Simulation summary

slab model of the tetragonal HfO₂ (101) surface (P42/nmc, free-standing, 6 cation layers), indexed on a 3.6 × 3.6 × 5.2 Å cell, bare, doped with 1 Nb for Hf and 1 N for O per 45 Å² cell, dopants in the second cation layer
functional: one-shot HSE06 on r2SCAN+rVV10 orbitals and geometries
remark: not checked against measurements; the doped film is only metastable
solution energy (taking up monoclinic NbON and giving off monoclinic HfO2): 0.385 eV per Nb